Computed values

According to DFT-PBEsol, the (11-20) surface plane of Hf2CSe (R3m) (10.1 Å thick film) has a density of states within about 0.2 eV of the Fermi level of 0.424 states/eV per atom. According to DFT-r2SCAN, Ni2TiHf (P21/m) has a density of states within about 0.2 eV of the Fermi level of 0.609 states/eV per atom. According to DFT-PBEsol, the (11-20) surface plane of PdNb3S6 (R-3) (8.7 Å thick film) has a density of states within about 0.2 eV of the Fermi level of 0.446 states/eV per atom. According to DFT-HSE06, IrLaGe (P63/mmc) has a density of states within about 0.2 eV of the Fermi level of 0.619 states/eV per atom. According to rev-vdW-DF2, the (010) surface plane of CuPt2 (Cmcm) (11.5 Å thick film) has a density of states within about 0.2 eV of the Fermi level of 1.458 states/eV per atom. According to DFT-HSE06, the (101) surface plane of Fe2CaSi2 (I4/mmm) (10.8 Å thick film) has a density of states within about 0.2 eV of the Fermi level of 0.264 states/eV per atom, a spin polarisation near the Fermi level of 44.07 % and a largest spin moment on one atom of 2.659 μB. At the DFT-HSE06 level, the (100) surface of Sr2Pt2Pd2P3 (I-4m2) (8.3 Å film) shows a density of states within about 0.2 eV of the Fermi level of 0.309 states/eV per atom. According to HISS, the (10-10) surface plane of PdCrP (P-62m) (16.4 Å thick film) has a density of states within about 0.2 eV of the Fermi level of 0.180 states/eV per atom, a spin polarisation near the Fermi level of 9.18 % and a largest spin moment on one atom of 3.722 μB. At the MS0 level, TiHf2Se4Te2 (C2/m) shows a density of states within about 0.2 eV of the Fermi level of 0.216 states/eV per atom. According to r2SCAN+rVV10, the (001) surface plane of Ni4Co (I4/m) (6.9 Å thick film) has a density of states within about 0.2 eV of the Fermi level of 1.116 states/eV per atom, a spin polarisation near the Fermi level of -74.42 % and a largest spin moment on one atom of 2.130 μB. According to r2SCAN+SOC, the (110) surface of Sc2PdCu2 (I4/mmm) (11.6 Å film) has a density of states within about 0.2 eV of the Fermi level of 0.572 states/eV per atom. At the DFT-r2SCAN level, the (100) surface of Sc2SbSe (Pnma) (13.5 Å film) shows a density of states within about 0.2 eV of the Fermi level of 0.516 states/eV per atom.